formula; symmetry; case; functional; remark; density of states within about 0.4 eV of the Fermi level [states/eV per atom]
Ti2Ga; Cmcm; -; HSE06; -; 0.565
BaRh6Si4; P-6m2; -; r2SCAN; -; 0.341
ZrTiTe4; P2/m; Sn substituting for Ti, 1 in 4; rVV10; -; 0.432
TiTaSi; P31m; As substituting for Si (6-fold site), 1 in 9; r2SCAN; doubtful: the average over energy may be far from the value at the Fermi level itself, and can even change the other way; 0.793
YPt4GaAl2; R-3m; Al_Ga^0, supercell size: 32 atoms; rev-vdW-DF2; -; 0.258
MgAg5Zn2; I4/mcm; Ag_Mg^0, supercell size: 32 atoms; HSE06; -; 0.239
HfZrGe2As2; P4mm; neutral Xe interstitial, 24-atom cell; HSE06; -; 0.227
Zr4Ru5Ga; P4/mmm; V_Ru^0 (site 3 of 3), supercell size: 40 atoms; BEEF-vdW; -; 0.344